Computed values

When Sc3Zn3O [Fd-3m] is calculated with r2SCAN, the V/N is 15 Å3/atom. We ran HSE06 on BaLa2GeSe2 [No. 164] and found that its V/N is 32 Å3/atom. We ran r2SCAN on TlBaLaSi3O9 [No. 9] and found that its V/N is 16 Å3/atom. When Ca8Pd7Ag intermetallic [No. 221] is calculated with PBEsol, the V/N is 21 Å3/atom.